Computed values

formula & space group & case & method & result \\
\hline
ScPdPtGa & F-43m & (111) surface, ending in half a plane of Pd over Ga & r2SCAN & WF 4.48 eV \\
Fe$_7$Ir & #123 & (001) facet, 2 Fe termination above 2 Fe and FeIr and, on the other side, 2 Fe termination above FeIr & r2SCAN & γ$_{avg}$ 2.53 J m⁻²; mean tensile surface stress τ (in-plane average) 1.8 N/m \\
Bi3InSe6 & R3m & Bi vacancy, site 3a at 0 0 0, in the growth that favours it most & r²SCAN+rVV10 with HSE06 band edges & defect formation energy at the valence band maximum (q = +1) 0.78 eV; defect formation energy at the valence band maximum (q = 0) 1.74 eV; defect formation energy at the valence band maximum (q = -1) 1.89 eV; defect formation energy at the valence band maximum (q = -3) 2.15 eV \\
TiP2 & Pnma & (210) surface, ending in Ti over P & r2SCAN & surface energy per unit area 1.10 J m⁻² \\